DFT results

r2SCAN+rVV10 predicts that SiH3(NMe2) adsorbed on Si(100)-(2×1), with one F on each dimer atom (adsorbed as the whole molecule, 0.85 per square nanometre) (remark: at best metastable, as a reacted form is lower in r2SCAN+rVV10) has a nearest nonbonded approach of adsorbate Si to surface F of 3.03 Å, a maximum adsorption-induced Si–H bond length change of 0.043 Å and a maximum adsorption-induced Si–N bond length change of -0.013 Å.